Calculations on the (100) surface of ScGeTaO6 in P42nm (7.0 Å film) with HSE06 yield an EA of 4.25 eV.
Calculations on a LiAgC2(11-20) slab in P-6m2, No. 187 (thickness t = 3.8 Å) with r2SCAN yield an EA of 3.48 eV.
Calculations on a sheet of Sn2SSe3 in R-3m (1 layer) with LDA yield an EA of 5.43 eV.
With r2SCAN, we obtain for a KCaBrI2(010) slab in P21/m, No. 11 (thickness t = 9.1 Å) an EA of 1.90 eV.